According to SCAN, ZnMgO₂(010) surface in Pmc2₁, orthorhombic (t_film = 16.8 Å) (remark: doubtful: it includes the strain energy of another functional's geometry) has a γ_surf of 1.46 J m-2.